Formula & System & Method & Remark & Log10 of the uptake rate on Mo(110) over that on Si3N4 (150 °C) & Log10 of the uptake rate on Mo(110) over that on Si3N4 (250 °C) & Log10 of the uptake rate on Mo(110) over that on Si3N4 (350 °C) \\
\hline
bare Mo(110) against amorphous Si3N4 having 4.3 NH2 and 4.3 NH sites per nm² & initial uptake of bis(cyclopentadienyl)dihydridomolybdenum after the inhibitor bis(dimethylamino)dimethylsilane (100 Pa; a layer with a one-molecule gap in each cell wherever it stays), 10 Pa precursor partial pressure & transition-state theory on r2SCAN+rVV10 (no better than guessing on published processes) & this method missed its lab check on sticking probabilities; first steps on ideal surfaces, not a film's selectivity; one patch of a glass that a learned potential made; the slab has a lower form; this approach missed its lab check on selectivity; uptake on Mo(110) may be too high & 21.8 & 18.7 & 16.6 \\